Simulation summary

diopside (calcium magnesium disilicate) (space group C2/c, No. 15), Si vacancy, defect formation energy minimized over growth conditions; r²SCAN with HSE06 band edges; defect formation energy ΔH$_{D}$,q (q = -4, E$_{F}$ = E$_{V}$) 20.15 eV
Ca3SiO (space group Pm-3m), (100) surface, ending in half a plane of Ca2O over CaSi, from the bulk band edges; HSE (remark: The ionisation energy lies outside the usual range, so it may be wrong); electron affinity (EA) 1.07 eV
tetragonal USbTe (space group P4/nmm, No. 129), (100)-oriented surface, outermost layer USbTe, subsurface USbTe; r²SCAN+rVV10; local moment on the uranium atoms nearest the surface 2.67 μ_B
alpha-quartz silicon(IV) oxide, complex of an As dopant on a Si site and a Hf dopant on a Si site; HSE (remark: As_Si–Hf_Si(-1) has rearranged away from the named sites; the host may rearrange around As_Si–Hf_Si(-1); shallow levels aren't counted); most negative stable charge state -1 e